Simulation summary

With detailed balance with unit sticking on r2SCAN+rVV10//rev-vdW-DF2, we obtain for TaCl₄ adsorbed on the (110) facet of Al₃Ta with Al as the terminating layer (remark: the same calculation in rev-vdW-DF2 missed its lab check on binding energies; the program warned about an electronic state) a log10 k_des(200 °C) in s⁻¹ of -17.1, a log10 k_des(300 °C) in s⁻¹ of -11.0 and a log10 k_des(400 °C) in s⁻¹ of -6.7.
Calculations on SiCl4 adsorbed on Si-terminated IrSi(011) (axes b < a < c) with detailed balance with unit sticking on optB88-vdW//rev-vdW-DF2 (remark: the same calculation in rev-vdW-DF2 missed its lab check on binding energies) yield a log10 k_des(200 °C) in s⁻¹ of 10.5, a log10 k_des(300 °C) in s⁻¹ of 11.3 and a log10 k_des(400 °C) in s⁻¹ of 11.8.
Calculations on the Ta(N(CH₃)₂)5 adsorbate on the Si-terminated TaSi₂(10-12) slab with detailed balance with unit sticking on r2SCAN+rVV10//rev-vdW-DF2 (remark: the same calculation in rev-vdW-DF2 missed its lab check on binding energies) yield a log10 k_des(200 °C) in s⁻¹ of 8.2, a log10 k_des(300 °C) in s⁻¹ of 9.9 and a log10 k_des(400 °C) in s⁻¹ of 11.1.
Calculations on adsorbed CH₃CHCH₂ on the Si-terminated (011) surface of MnP-type RhSi (axis convention b < a < c) with detailed balance with unit sticking on r2SCAN+rVV10//rev-vdW-DF2 (remark: the same calculation in rev-vdW-DF2 missed its lab check on binding energies) yield a log10 k_des(200 °C) in s⁻¹ of 6.8, a log10 k_des(300 °C) in s⁻¹ of 8.7 and a log10 k_des(400 °C) in s⁻¹ of 10.0.
With detailed balance with unit sticking on r2SCAN+rVV10//rev-vdW-DF2, we obtain for SiO adsorbed on Al-terminated Al3Ti(110) (remark: the same calculation in rev-vdW-DF2 missed its lab check on binding energies; some starts fell apart, so it may be short-lived) a log10 k_des(200 °C) in s⁻¹ of -13.1, a log10 k_des(300 °C) in s⁻¹ of -7.9 and a log10 k_des(400 °C) in s⁻¹ of -4.3.
Calculations on the Mo(CO)₆/Mo(110) adsorption system with detailed balance with unit sticking on RPBE//rev-vdW-DF2 (remark: the same calculation in rev-vdW-DF2 missed its lab check on binding energies) yield a log10 k_des(200 °C) in s⁻¹ of -2.9, a log10 k_des(300 °C) in s⁻¹ of 1.0 and a log10 k_des(400 °C) in s⁻¹ of 3.7.
With detailed balance with unit sticking on optB88-vdW//rev-vdW-DF2, we obtain for SiH₃N(CH₃)₂ adsorbed on the (110) facet of Mo₃Si with Si as the terminating layer (remark: the same calculation in rev-vdW-DF2 missed its lab check on binding energies) a log10 k_des(200 °C) in s⁻¹ of -2.6, a log10 k_des(300 °C) in s⁻¹ of 1.1 and a log10 k_des(400 °C) in s⁻¹ of 3.8.
With detailed balance with unit sticking on r2SCAN+rVV10//rev-vdW-DF2, we obtain for CH3 adsorbed on Hf/N-terminated HfN(100) (remark: the same calculation in rev-vdW-DF2 missed its lab check on binding energies; the program warned about an electronic state) a log10 k_des(200 °C) in s⁻¹ of -11.0, a log10 k_des(300 °C) in s⁻¹ of -6.5 and a log10 k_des(400 °C) in s⁻¹ of -3.3.
Calculations on AlH3 adsorbed on Cu(111) with detailed balance with unit sticking on rev-vdW-DF2 (remark: this method missed its lab check on binding energies; some starts fell apart, so it may be short-lived) yield a log10 k_des(200 °C) in s⁻¹ of -2.2, a log10 k_des(300 °C) in s⁻¹ of 1.0 and a log10 k_des(400 °C) in s⁻¹ of 3.2.
Calculations on atomic F adsorbate/IrAl(110) (mixed Al/Ir termination) with detailed balance with unit sticking on r2SCAN+rVV10//rev-vdW-DF2 (remark: the same calculation in rev-vdW-DF2 missed its lab check on binding energies) yield a log10 k_des(200 °C) in s⁻¹ of -30.8, a log10 k_des(300 °C) in s⁻¹ of -23.0 and a log10 k_des(400 °C) in s⁻¹ of -17.5.
Calculations on HF adsorbed on the (100) facet of RuAl with Al as the terminating layer with detailed balance with unit sticking on r2SCAN+rVV10//rev-vdW-DF2 (remark: the same calculation in rev-vdW-DF2 missed its lab check on binding energies; some starts fell apart, so it may be short-lived) yield a log10 k_des(200 °C) in s⁻¹ of 10.7, a log10 k_des(300 °C) in s⁻¹ of 11.2 and a log10 k_des(400 °C) in s⁻¹ of 11.6.
Calculations on CH₂CHCCH on Al-terminated θ-CuAl₂(001) with detailed balance with unit sticking on r2SCAN+rVV10//rev-vdW-DF2 (remark: the same calculation in rev-vdW-DF2 missed its lab check on binding energies) yield a log10 k_des(200 °C) in s⁻¹ of -10.6, a log10 k_des(300 °C) in s⁻¹ of -5.4 and a log10 k_des(400 °C) in s⁻¹ of -1.8.